Simulation summary

| compound | system | functional | remark | change in adsorption energy from the clean surface (positive if weaker) [eV] |
|---|---|---|---|---|
| H2 adsorbed on Ru(0001) already carrying 6.9 CH3 adsorbates per square nanometre | A = 1.02 nm² | r2SCAN+rVV10//rev-vdW-DF2 | the same calculation in rev-vdW-DF2 missed its lab check on clean surfaces; it may split as it lands | 0.16 |
| additional H adatom on Rh(111) already carrying 7.6 H atoms/nm² | A = 1.57 nm² | r2SCAN+rVV10//rev-vdW-DF2 | the same calculation in rev-vdW-DF2 missed its lab check on clean surfaces; the slab's lower magnetic state isn't used; the clean surface's cell may differ in width | 0.02 |
| Co(CO)3(NO) adsorbate on the silicon-terminated (111) face of CoSi2 already covered by 16.1 additional silicon atoms per square nanometer | A = 1.12 nm² | RPBE//rev-vdW-DF2 | the same calculation in rev-vdW-DF2 missed its lab check on clean surfaces; it binds differently on the clean surface | 0.37 |
| Ni(iPr-dad)2 adsorbed on Al/Ni-terminated NiAl(110) precovered with 12.2 Al per nm² | 1.64 nm² cell, iPr-dad: 1,4-diisopropyl-1,4-diazabutadiene | optB88-vdW//rev-vdW-DF2 | the same calculation in rev-vdW-DF2 missed its lab check on clean surfaces; it binds differently on the clean surface | 0.01 |
| MoCl4 adsorbed on the Mo(110) surface precovered with 23.2 × 10^14 B atoms/cm² | A = 1.12 nm² | rev-vdW-DF2 | this method missed its lab check on clean surfaces; an adsorbed state may be short-lived; it may split as it lands | 1.88 |
| SiH2Cl on Si-terminated tetragonal MoSi2(112) in the presence of preadsorbed oxygen (12.1 × 10¹⁴ atoms/cm²) | A = 1.24 nm² | RPBE//rev-vdW-DF2 | the same calculation in rev-vdW-DF2 missed its lab check on clean surfaces; the surface itself rearranges; an adsorbed state may be short-lived; the layer has a lower arrangement that the search missed; may include a further rebuilding of the surface | 0.83 |
| SiH2Cl2 adsorbed on Si-terminated C54-TiSi2(111) precovered with 8.8 Br per nm² | 1.36 nm² cell | rev-vdW-DF2 | this method missed its lab check on clean surfaces; the surface itself rearranges; the layer rearranges into a lower form than its reference; an adsorbed state may be short-lived; the search may have missed a lower arrangement of the layer; may include a further rebuilding of the surface; the layer is metastable; it binds differently on the clean surface | 0.16 |
| Al(CH3)2Cl adsorbed on Al-terminated θ-CuAl2(001) precovered with 2.2 acac per nm² | 1.83 nm² cell, acac: acetylacetonate | optB88-vdW//rev-vdW-DF2 | the same calculation in rev-vdW-DF2 missed its lab check on clean surfaces; the surface itself rearranges; the layer has a lower arrangement that the search missed; the clean surface's cell may differ in width; it binds differently on the clean surface | -0.41 |
| SiHI2 adsorbed on Si-terminated NbSi2(10-12) precovered with 6.5 Br per nm² | 1.53 nm² cell | rev-vdW-DF2 | this method missed its lab check on clean surfaces; the surface itself rearranges; the layer rearranges into a higher form than its reference, and a lower one may exist; an adsorbed state may be short-lived | 1.24 |
| RuF3 adsorbed on an aluminum-terminated RuAl(100) slab precovered with 4.7 iodine atoms per nm² | A = 1.07 nm² | RPBE//rev-vdW-DF2 | the same calculation in rev-vdW-DF2 missed its lab check on clean surfaces; an adsorbed state may be short-lived | 0.65 |
| atomic I adsorbed on Ni/Si-terminated NiSi(111) precovered with 1.9 (Cp) per nm² | 1.54 nm² cell | RPBE//rev-vdW-DF2 | the same calculation in rev-vdW-DF2 missed its lab check on clean surfaces; the clean surface's cell may differ in width | -0.08 |
| Rh(acac)3 adsorbed on Si-terminated MnP-type RhSi(011) (axes b < a < c) precovered with 2.5 N(CH3)2 per nm² | 1.58 nm² cell, acac: acetylacetonate | r2SCAN+rVV10//rev-vdW-DF2 | the same calculation in rev-vdW-DF2 missed its lab check on clean surfaces; it binds differently on the clean surface | 0.83 |